When monoclinic MgCa5TeS5 (space group Cm, No. 8) is calculated with PBE0 (remark: doubtful: it includes the strain energy of another functional's geometry), the mixing enthalpy with respect to C2/m Ca5MgS6 and C2/m Ca5MgTe6 is 38.75 meV/atom.
We ran PBE0 on monoclinic MgCa5Te5S (space group Cm, No. 8) (remark: doubtful: it includes the strain energy of another functional's geometry) and found that its mixing enthalpy with respect to C2/m Ca5MgS6 and C2/m Ca5MgTe6 is 31.80 meV/atom.